{"compound": "AuAsS₄", "space_group": "P1̄", "system": "V_{Au}⁰ (site 1 of 2), calculated in a cell of 36 atoms", "method": "HSE06+D3(BJ)", "calculated gap between filled and empty levels [eV]": 1.318, "net spin moment of the cell [μB]": 1, "largest spin moment on one atom [μB]": 0.267}
{"compound": "Cd₂Hg₂SSe₃", "space_group": "R3m", "method": "r²SCAN", "calculated gap between filled and empty levels [eV]": 0.000}
{"compound": "In₂Al₂N₃P", "space_group": "Pm", "system": "V_{In}⁰ (next to 2 N and 2 P), -2.4% biaxial strain in the (001) plane of the ordered structure, 32-atom supercell", "method": "r²SCAN0", "calculated gap between filled and empty levels [eV]": 2.121, "net spin moment of the cell [μB]": 1, "largest spin moment on one atom [μB]": 0.572}
{"compound": "PbSe₂", "space_group": "I4/mcm", "system": "Sb_{Se}, substitution level 1/16", "method": "r²SCAN", "calculated gap between filled and empty levels [eV]": 0.000}
{"compound": "Ca3SiO", "space_group": "Imma", "method": "LDA", "calculated gap between filled and empty levels [eV]": 0.019}
{"compound": "Ba₂V₃O₉", "space_group": "P2₁", "system": "Nb_{V} (site 3 of 3), substitution level 1/6", "method": "r²SCAN", "calculated gap between filled and empty levels [eV]": 0.599}
{"compound": "TeAs2", "space_group": "P-3m1", "system": "neutral Te vacancy (3-fold site), 63-atom cell", "method": "HSE06+D3(BJ)", "calculated gap between filled and empty levels [eV]": 0.000}
{"compound": "ordered Hf₀.₇₅Ti₀.₂₅Te₂", "system": "isolated sheet", "method": "LDA", "calculated gap between filled and empty levels [eV]": 0.000}
{"compound": "tetragonal Mg₂CoH₅", "system": "Ir_{Co}, substitution level 1/8", "method": "SG4", "calculated gap between filled and empty levels [eV]": 0.113}
{"compound": "SrGe₂O₅", "space_group": "P1̄", "system": "V_{Ge}⁰ (site 3 of 3), calculated in a cell of 48 atoms", "method": "DD-r²SCANH", "calculated gap between filled and empty levels [eV]": 4.062, "net spin moment of the cell [μB]": 2, "largest spin moment on one atom [μB]": 0.789}
{"compound": "zinc-blende SiGe", "space_group": "F-43m", "system": "Ni substituting for Si, 1 in 27", "method": "PBEsol", "calculated gap between filled and empty levels [eV]": 0.000}
{"compound": "In₂Ga₃P₂Sb₃", "space_group": "Cm", "system": "Sn_{In} (next to 2 P and 2 Sb), substitution level 1/6", "method": "r²SCAN", "calculated gap between filled and empty levels [eV]": 0.000}
{"compound": "GaAl₃As₃Sb", "space_group": "Pmm2", "system": "As_{Ga}⁰, calculated in a cell of 32 atoms", "method": "TM", "calculated gap between filled and empty levels [eV]": 0.157}
{"compound": "WMoS₂Se₂", "space_group": "P6̄m2", "system": "Cr_{W} (next to 6 S), substitution level 1/6", "method": "HSE06", "calculated gap between filled and empty levels [eV]": 0.157}
{"compound": "ilmenite-type ZnGeO₃", "space_group": "R3̄", "system": "Se_{Zn}, substitution level 1/8", "method": "HISS", "calculated gap between filled and empty levels [eV]": 3.357}
{"compound": "In₈TeS₂Se₅", "space_group": "P3m1", "system": "Cl_{S} (site 1 of 2), substitution level 1/6", "method": "LDA", "calculated gap between filled and empty levels [eV]": 0.000}